Crystal  Space group  Functional  Remark  one-shot GW bandgap before subtracting the exciton binding energy [eV]
orthorhombic AlNbO₄  #60  G0W0 from r²SCAN, before the exciton  -  4.52
orthorhombic YAlGeO₅  #55  G0W0 from r²SCAN, before the exciton  -  6.99
orthorhombic NaNd(CO₃)₂  #26  G0W0 from r²SCAN, before the exciton  4f levels left out  7.35
triclinic K₂Mo₂O₇  #2  G0W0 from r²SCAN, before the exciton  -  5.90
cubic In₃GaO₆  #206  G0W0 from r²SCAN, before the exciton  -  3.07
trigonal Ba₃SrNb₂O₉  #164  G0W0 from r²SCAN, before the exciton  -  4.91
SrNb2O6  P21/c  G0W0 from r²SCAN, before the exciton  -  4.87
trigonal Cs₂HfF₆  #164  G0W0 from r²SCAN, before the exciton  -  11.84
monoclinic HfW₂O₈  #15  G0W0 from r²SCAN, before the exciton  -  5.69
orthorhombic ZnIn₂SnO₆  #73  G0W0 from r²SCAN, before the exciton  -  3.04
tetragonal Y₃Si₆N₁₁  #100  G0W0 from r²SCAN, before the exciton  -  4.80
tetragonal Ag₂ZnSiTe₄  #82  G0W0 from r²SCAN, before the exciton  -  1.68
CaMgSiO₄ olivine  -  G0W0 from r²SCAN, before the exciton  -  8.05
orthorhombic ZrO₂  #29  G0W0 from r²SCAN, before the exciton  -  5.82
Sr2AlNbO6  Fm-3m  G0W0 from r²SCAN, before the exciton  -  5.12
orthorhombic Y₃AlSe₆  #36  G0W0 from r²SCAN, before the exciton  -  3.19
orthorhombic perovskite ZnGeO₃  -  G0W0 from r²SCAN, before the exciton  -  4.45
monoclinic ZnMoO₄  #13  G0W0 from r²SCAN, before the exciton  -  3.65
tetragonal Mg₂SnGeP₄  #82  G0W0 from r²SCAN, before the exciton  -  2.46